DFT results

With DFT-r2SCAN, we obtain for Al₂CuLaSi (space group I4mm) a principal EFG component V_zz at the La site of 6.56 ×10²¹ V/m², an asymmetry parameter of the electric field gradient at La of 0.00, an absolute value of the nuclear quadrupole coupling constant of lanthanum of 32.7 MHz, a highest La NQR frequency of 7.00 MHz, a principal EFG component V_zz at the Cu site of 0.72 ×10²¹ V/m² and an asymmetry parameter of the electric field gradient at Cu of 0.00.
With DFT-r2SCAN, we obtain for SnPd₆Cr (space group P4/mmm) a principal EFG component V_zz at the Cr site of -0.04 ×10²¹ V/m², an asymmetry parameter of the electric field gradient at Cr of 0.00, an absolute value of the nuclear quadrupole coupling constant of chromium of 0.145 MHz, a highest Cr NQR frequency of 0.073 MHz, a principal EFG component V_zz at the Sn site of -0.81 ×10²¹ V/m² and an asymmetry parameter of the electric field gradient at Sn of 0.00.
With r2SCAN+rVV10, we obtain for InNa₃Cl₆ (space group P3̄1c) a principal EFG component V_zz at the In site of -1.14 ×10²¹ V/m², an asymmetry parameter of the electric field gradient at In of 0.00, an absolute value of the nuclear quadrupole coupling constant of indium of 21.3 MHz, a highest In NQR frequency of 3.55 MHz, a principal EFG component V_zz at the Cl site of 10.3 ×10²¹ V/m² and an asymmetry parameter of the electric field gradient at Cl of 0.20.
Calculations on Pb₄Na₃CsBr₁₂ (space group Im3̄) with r2SCAN+rVV10 yield a principal EFG component V_zz at the Cs site of 0.00 ×10²¹ V/m², a principal EFG component V_zz at the Na site of 1.50 ×10²¹ V/m², an asymmetry parameter of the electric field gradient at Na of 0.15, an absolute value of the nuclear quadrupole coupling constant of sodium of 3.77 MHz, a highest Na NQR frequency of 1.89 MHz and a principal EFG component V_zz at the Pb site of 0.151 ×10²¹ V/m².
Calculations on MnIBr2 (space group Cm) with r2SCAN+U+rVV10 yield a principal EFG component V_zz at the Mn site of -1.55 ×10²¹ V/m², an asymmetry parameter of the electric field gradient at Mn of 0.57, an absolute value of the nuclear quadrupole coupling constant of manganese of 12.3 MHz, a highest Mn NQR frequency of 3.51 MHz, a principal EFG component V_zz at the I site of -47.5 ×10²¹ V/m² and an asymmetry parameter of the electric field gradient at I of 0.41.
With DFT-r2SCAN, we obtain for RuCoZrSi₂ (space group I4̄m2) a principal EFG component V_zz at the Zr site of -4.77 ×10²¹ V/m², an asymmetry parameter of the electric field gradient at Zr of 0.00, an absolute value of the nuclear quadrupole coupling constant of zirconium of 20.3 MHz, a highest Zr NQR frequency of 6.09 MHz, a principal EFG component V_zz at the Co site of 1.56 ×10²¹ V/m² and an asymmetry parameter of the electric field gradient at Co of 0.00.
Calculations on AlWV₂ (space group P4/mmm) with DFT-r2SCAN yield a principal EFG component V_zz at the Al site of 1.11 ×10²¹ V/m², an asymmetry parameter of the electric field gradient at Al of 0.00, an absolute value of the nuclear quadrupole coupling constant of aluminum of 3.92 MHz and a highest Al NQR frequency of 1.18 MHz.
With r2SCAN+U, we obtain for AgPu(PO4)2 (space group P-1) a principal EFG component V_zz at the Ag site of -4.85 ×10²¹ V/m², an asymmetry parameter of the electric field gradient at Ag of 0.33, a principal EFG component V_zz at the P site of -2.43 ×10²¹ V/m² and an asymmetry parameter of the electric field gradient at P of 0.75.
Calculations on Cu5O4(PO4)2 (space group P21/c) with DFT-r2SCAN yield a principal EFG component V_zz at the P site of -3.73 ×10²¹ V/m² and an asymmetry parameter of the electric field gradient at P of 0.88.
With DFT-r2SCAN, we obtain for MgCu4Zn8 (space group I4/m) a principal EFG component V_zz at the Mg site of 0.11 ×10²¹ V/m², an asymmetry parameter of the electric field gradient at Mg of 0.00, an absolute value of the nuclear quadrupole coupling constant of magnesium of 0.542 MHz, a highest Mg NQR frequency of 0.163 MHz, a principal EFG component V_zz at the Cu site of -1.09 ×10²¹ V/m² and an asymmetry parameter of the electric field gradient at Cu of 0.70.
Calculations on MoRb₂CsCl₆ (space group Pmmn) with r2SCAN+U+rVV10 yield a principal EFG component V_zz at the Cs site of -6.82 ×10²¹ V/m², an asymmetry parameter of the electric field gradient at Cs of 0.83, an absolute value of the nuclear quadrupole coupling constant of cesium of 0.565 MHz, a highest Cs NQR frequency of 0.112 MHz, a principal EFG component V_zz at the Rb site of 2.66 ×10²¹ V/m² and an asymmetry parameter of the electric field gradient at Rb of 0.76.
Calculations on InAu₃Ba₂ (space group Fmmm) with DFT-r2SCAN yield a principal EFG component V_zz at the In site of 14.6 ×10²¹ V/m², an asymmetry parameter of the electric field gradient at In of 0.33, an absolute value of the nuclear quadrupole coupling constant of indium of 273 MHz and a highest In NQR frequency of 45.2 MHz.
Calculations on K4SnO3 (space group Pbca) with DFT-r2SCAN yield a principal EFG component V_zz at the Sn site of -16.6 ×10²¹ V/m² and an asymmetry parameter of the electric field gradient at Sn of 0.04.
With DFT-r2SCAN, we obtain for MgAu5Bi (space group P4/mmm) a principal EFG component V_zz at the Mg site of -0.07 ×10²¹ V/m², an asymmetry parameter of the electric field gradient at Mg of 0.00, an absolute value of the nuclear quadrupole coupling constant of magnesium of 0.332 MHz, a highest Mg NQR frequency of 0.100 MHz, a principal EFG component V_zz at the Bi site of 12.1 ×10²¹ V/m² and an asymmetry parameter of the electric field gradient at Bi of 0.00.
Calculations on TaYBa₂S₆ (space group Fm3̄m) with r2SCAN+rVV10 yield a principal EFG component V_zz at the Ba site of 0.00 ×10²¹ V/m², a principal EFG component V_zz at the Y site of 0.00 ×10²¹ V/m², a principal EFG component V_zz at the Ta site of 0.00 ×10²¹ V/m², a principal EFG component V_zz at the S site of 0.82 ×10²¹ V/m², an asymmetry parameter of the electric field gradient at S of 0.00 and an absolute value of the nuclear quadrupole coupling constant of sulfur of 1.37 MHz.
With r2SCAN+rVV10, we obtain for SnInCl₃ (space group R3c) a principal EFG component V_zz at the Cl site of 9.24 ×10²¹ V/m², an asymmetry parameter of the electric field gradient at Cl of 0.33, an absolute value of the nuclear quadrupole coupling constant of chlorine of 18.3 MHz and a highest Cl NQR frequency of 9.29 MHz.